- tetragonal Rb10O3Br4 in I4/mmm, #139: r²SCAN+rVV10 mean Bader basin volume V_Bader of Rb 29.2 Å³, mean Bader basin volume V_Bader of O 20.0 Å³, mean Bader basin volume V_Bader of Br 49.8 Å³
- orthorhombic Al10Fe2Hf in Cmcm, #63: DFT-r2SCAN R at λ = 450 nm 57 %, R at λ = 550 nm 57 %, R at λ = 633 nm 57 %, R at λ = 650 nm 57 %